DFT results

When HfOs2 Laves phase(10-10) (film thickness 9.0 Å) is calculated with DFT (PBE), the density of states within about 0.2 eV of the Fermi level is 1.138 states/eV per atom.

When In3AlP3Sb (Aem2, No. 39) is calculated with HSE06@PBE, the calculated band gap is 0.93 eV.

We ran DFT (PBE) on Ni2GeSi(010) (Pmc21, No. 26) (film thickness 5.6 Å) and found that its density of states within about 0.2 eV of the Fermi level is 0.626 states/eV per atom.

We ran PET-MAD-S 1.6 (machine-learned potential) on stage-2 LiC12 (remark: doubtful: it includes the strain energy of another functional's geometry) and found that its energy of formation is -0.12 eV/atom.

We ran DFT (PBEsol) on GaAl2PAs2(11-20) (P3m1, No. 156) (film thickness 7.9 Å) and found that its calculated band gap is 1.05 eV.

When Pt3NiSi4(010) (P21/m, No. 11) (film thickness 8.8 Å) is calculated with DFT-LDA (remark: doubtful: it includes the strain energy of another functional's geometry), the surface energy is 2.01 J/m2.

When a sheet of Hf2SSe3 (C2/m) (1 layer) is calculated with PBE+D3(BJ), the electron affinity is 5.05 eV.

When PdAs2 (C2/c, No. 15) is calculated with DFT-LDA, the elastic Debye temperature is 309.8 K.

We ran r2SCAN meta-GGA on Pb3Sn2Se5 (C2/m, No. 12) and found that its mean distance from Se to its 6 nearest neighbours is 3.059 Å.

When CdHg3Te4 (P-43m) is calculated with r2SCAN meta-GGA, the energy of formation is -0.29 eV/atom.

We ran DFT (PBEsol) on the neutral point defect S_Se (site 1 of 2) in Zn2SeS (P3m1, No. 156) (supercell size: 32 atoms, reference: pure elements) and found that its defect formation energy is -0.34 eV.

When chalcopyrite BeSnP2(110) (film thickness 7.6 Å) is calculated with r2SCAN+D3(BJ), the ionization energy is 5.47 eV.